[ωB97M-V without VV10//ωB97X-D3(BJ)] gaseous ScPhCl2, name: dichloro(phenyl)scandium: permanent electric dipole moment = 3.78 D
[r2SCAN ΔSCF] amorphous indium gallium zinc oxide with an atomic ratio of In:Ga:Zn = 1:3:6, Zn atom (with a share of the trapped electrons; neighbours O at 1.99, 2.13 and 2.15 Å; H at 2.20 Å; nearest metal Zn at 2.53 Å; 1.63 Å from the defect) at an O vacancy holding one H (charge -1; as H on metal; the missing O was bonded to 1 In, 1 Ga and 2 Zn; nearest metals Zn at 1.6 Å, Zn at 1.8 Å, Ga at 2.2 Å, In at 2.3 Å and Zn at 2.6 Å) (remark: not checked against measurements; a learned potential made the glass; it may ionize in a larger cell; metals trap two of the electrons, and in HSE06 such forms are almost never as stable as charge +1; without the cell's charged background, about 0.2 eV higher per unit of positive charge): zinc 2p core-level binding energy minus its mean value in the film without defects = -0.24 eV
[collision-limit rate theory on ωB97M-V//ωB97X-D3(BJ)] ScCl3 + CH3SH → Sc(CH3S)Cl2 + HCl (gas-phase protonolysis) (remark: this method missed its lab check on rates; no saddle was found, and the real rate may be far lower): log10 of an upper limit on the reaction probability per collision at 100 °C in the high-pressure limit = -10.7, log10 of an upper limit on the reaction probability per collision at 200 °C in the high-pressure limit = -8.5, log10 of an upper limit on the reaction probability per collision at 300 °C in the high-pressure limit = -7.1, log10 of an upper limit on the reaction probability per collision at 400 °C in the high-pressure limit = -6.2
[LAK with a full core hole on r2SCAN geometries] amorphous indium gallium oxide with an atomic In:Ga ratio of 1:1, O atom (of a hydroxyl; neighbours Ga at 1.98 Å (which has 5 O), In at 2.03 Å (4 O); H at 0.990 Å; 0.99 Å from the defect) at interstitial H (charge +1; as a hydroxyl; nearest metals In at 2.4 Å, Ga at 2.4 Å, Ga at 2.5 Å, In at 2.6 Å and In at 3.8 Å), convolved with a 1 eV broadening function, energies calibrated on the observed peak of ZnO (remark: such values missed their lab check; a learned potential made the glass): X-ray absorption onset E_onset at the O K edge (0.25 Mb criterion) = 532.39 eV, O K-edge XAS centroid (528–548 eV) = 539.78 eV, position of the 1st of 3 absorption peaks at the O K edge = 538.6 eV, position of the 2nd of 3 oxygen K-edge absorption peaks = 542.3 eV, O K-edge absorption peak energy (3rd of 3 peaks) = 544.7 eV
[optB88-vdW//rev-vdW-DF2] the reaction SiH3N(C(CH3)(NCH3))(CH3)* → SiH2N(C(CH3)(NCH3))(CH3)* + H* on Co/Si-terminated CoSi2(110) (remark: the same calculation in rev-vdW-DF2 missed its lab check; it probably has a faster way to split): transition-state energy relative to the adsorbed reactant = 0.27 eV, apparent activation energy relative to the gas-phase reactant = -0.82 eV
[TASK on r2SCAN geometries] ZnSe (F-43m) with Br on 1.56% of the Se sites (3.4×10²⁰ cm⁻³), periodic array of neutral dopants, at the undoped r2SCAN lattice, no spin-orbit coupling (remark: not checked against measurements): Fermi level position above the conduction band edge of the undoped host in the rigid-band approximation (RBA) at the same electron count = 0.766 eV, g(EF) of the undoped host in the rigid-band model at equal electron concentration = 9.4e+20 per eV per cm³
[transition-state theory on r2SCAN+rVV10] a single Ga adatom on 4H-SiC(0001), with one H on each top Si atom (remark: this method missed its lab check on barriers; may depend on the cell and k-mesh; only a scale, as the barrier is under 3 kT): single-path hopping rate in the most favorable direction at 25 °C = 3.1e+11 s⁻¹, single-path hopping rate in the most favorable direction at 100 °C = 4e+11 s⁻¹, single-path hopping rate in the most favorable direction at 250 °C = 5.4e+11 s⁻¹, single-path hopping rate in the most favorable direction at 400 °C = 6.4e+11 s⁻¹
[r2SCAN+rVV10//rev-vdW-DF2] the reaction Si3H8* → SiH3SiH2SiH2* + H* on Si-terminated NiSi2(111) precovered with 7.8 CO per nm², 1.15 nm² cell (remark: the same calculation in rev-vdW-DF2 missed its lab check on clean surfaces' barriers; the layer has a lower arrangement that the search missed; the surface itself rearranges; counts from the reactant's rearranged layer; the top may be too high, as its layer is in a higher form than the reactant's; the layer is metastable; any barrier to entering the layer is left out): apparent activation energy relative to the gas-phase reactant = 0.16 eV